First-principles data

Calculations on tetragonal AlGaCaS4 (P4/nbm) (lattice parameters set to SrGaAlS4 values) with HSE06 (remark: without LO-TO splitting) yield a highest-frequency Γ mode without LO–TO splitting of 494 1/cm.

With HSE12s, we obtain for rhombohedral GaSb (R-3m) a calculated VBM–CBM gap of 0.48 eV. As measured, GaSb (zincblende, F-43m) has a band gap of 0.75 eV (300 K, direct).